Computed values

formula, space group, method, remark, highest Γ-point phonon frequency [cm^-1]
Rh2PtCoAl4, R-3m, PET-OMat-S (machine-learned potential), without LO-TO splitting, 331